Computed values

Q: What does r²SCAN+rVV10 for the defects, against the other code's G0W0 band edges give for rock-salt magnesium sulfide?
A: The Fermi-level limit for hole doping measured upward from the one-shot GW valence band top is 0.60 eV and the n-type dopability limit E$_{C}$ − E$_{F}$ (E$_{C}$ from one-shot GW) is 0.36 eV.

Q: What does r²SCAN for the defects, against the other code's G0W0 band edges give for ZnAs (Pbca)?
A: The Fermi-level limit for hole doping measured upward from the one-shot GW valence band top is -0.37 eV and the n-type dopability limit E$_{C}$ − E$_{F}$ (E$_{C}$ from one-shot GW) is -0.12 eV.